| Crystal | System | Functional | κ$_{ph}$ ∥ a [W/(m K)] | b-axis lattice thermal conductivity [W/(m K)] | Lattice thermal conductivity along [001] [W/(m K)] |
|---|---|---|---|---|---|
| perovskite sodium metaantimonate | absolute temperature 600 K | DFT (r2SCAN) | 4.0 | 4.1 | 4.5 |